crystal  symmetry  functional  theoretical minimum vertical band gap [eV]
C2H6N10O2  P-1  rVV10  3.135